Simulation summary

Compound  Space group  System  Theory  E_surf [J/m²]
monoclinic CsTh2(PO4)3  C2/c  (110) slab, terminated by O (out of PO), with 2 O, Cs, P (out of PO) and O beneath  DFT (r2SCAN)  0.77
hexagonal Zr6CoGa2  P-62m  (10-10) slab, Zr-terminated, with Ga beneath  DFT (r2SCAN)  1.76
tetragonal EuBi2O4Br  P4/mmm  (102) slab, O-terminated, with O and Bi beneath  DFT (r2SCAN)  0.57
GdBiO4  C2/c  (021) surface, ending in half a plane of O over O, half a plane of O and O  DFT (r2SCAN)  0.82
orthorhombic GdPd2Si  Pnma  (101) slab, Gd-terminated, with Gd and Pd2Si beneath  DFT (r2SCAN)  1.36
monoclinic Ba2Y2O5  C2/m  (010) slab, Ba2Y2O5-terminated, with Ba2Y2O5 beneath  DFT (r2SCAN)  0.86
orthorhombic NiSbF  Pmmn  (010) slab, terminated by a half layer of NiSbF, with NiSbF beneath  DFT (r2SCAN)  0.39
cubic SnGe7  P-43m  (100) slab, terminated by a half layer of SnGe, with 2 Ge beneath  DFT (r2SCAN)  1.01
SrAl2O4  P21  (100) surface, ending in O over 2 O  DFT (r2SCAN)  1.62
tetragonal MgHg3Se4  I-42m  (001) slab, terminated by a half layer of Hg, with 2 Se beneath  r2SCAN+rVV10  0.27
trigonal SrGeTeO6  P312  (0001) slab, terminated by a half layer of Sr, with 3 O beneath  DFT (r2SCAN)  1.05
orthorhombic Rh2Sn  Pnma  (100) slab, Rh-terminated, with Rh and Sn beneath  DFT (r2SCAN)  1.62
hexagonal YAgSi  P-62m  (10-10) slab, terminated by a half layer of YAgSi, with Ag beneath  DFT (r2SCAN)  1.49
TeO2  Ima2  (010) surface, ending in O over TeO2  DFT (r2SCAN)  0.38
palmierite-type strontium orthovanadate  -  (0001) slab, Sr-terminated, with 3 O beneath  DFT (r2SCAN)  0.73
monoclinic BaPdSn  P2_1/c  (100) slab, Ba-terminated, with Sn beneath  DFT (r2SCAN)  0.55
tetragonal UNi2Ge2  I4/mmm  (001) slab, terminated by a half layer of U, with Ge beneath  DFT (r2SCAN)  1.62
NbAu  Cmme  (110) surface, ending in half a plane of NbAu over NbAu  DFT (r2SCAN)  1.79
orthorhombic SiNF  Pmn2_1  (010) slab, F-terminated, with Si beneath  r2SCAN+rVV10  0.23
monoclinic SrCa3Cu  P2_1/m  (100) slab, Sr-terminated, with Ca beneath  DFT (r2SCAN)  0.45
tetragonal Zr3Pd4Bi2Sb2  I-42m  (001) slab, terminated by a half layer of ZrBi2, with 2 Pd beneath  DFT (r2SCAN)  1.37
LaPdSb2  P4/nmm  (100) surface, ending in LaPdSb2 over LaPdSb2  r2SCAN+rVV10  1.04
BaSm2PtO5  P4/mbm  (100) surface, ending in Sm over 2 O  DFT (r2SCAN)  1.54
KReO4  I41/a  (110) surface, ending in O over O  DFT (r2SCAN)  0.26
hexagonal Zr5AlSb3  P6_3/mcm  (10-11) slab, terminated by a half layer of Al, with Zr beneath  DFT (r2SCAN)  1.53
Heusler Rh2MnSn  Fm-3m  (110) slab, Rh2MnSn-terminated, with Rh2MnSn beneath  DFT (r2SCAN)  1.56
cubic In3AlSb4  P-43m  (100) slab, terminated by a half layer of In, with 2 Sb beneath  r2SCAN+rVV10  0.71
orthorhombic gadolinium aluminate  Imma  (121) slab, terminated by 2 O, with O beneath  DFT (r2SCAN)  1.53
triclinic antimony trisulfide  P-1  (010) slab, S-terminated, with S and Sb beneath  r2SCAN+rVV10  0.30
rhombohedral La3ScO6  R-3  (01-12) slab, terminated by O (out of LaO2), with LaO (out of LaO2) and La beneath  DFT (r2SCAN)  1.17
SrAu2P4  Fddd  (013) surface, ending in P over P and SrAu2  DFT (r2SCAN)  0.59
monoclinic Mg3PdGa3  C2/m  (100) slab, Mg-terminated, with Ga beneath  DFT (r2SCAN)  0.99